First-principles data

Task: estimate the r2SCAN result for TaAl$_3$ (I4/mmm, tetragonal) (D0₂₂, ideal shear in the (001)[110] system, relaxed (other stresses zero)) (remark: past the first instability in r2SCAN).
Answer: minimum Ta–Al distance at maximum stress among atoms that are neighbors in the unstrained crystal 2.7 Å, max. Ta-Al interatomic distance at max. stress (zero-strain neighbor list) 3.23 Å, shortest Al–Al bond length at peak stress among bonds present in the unstrained crystal 2.64 Å and max. Al-Al interatomic distance at max. stress (zero-strain neighbor list) 3.20 Å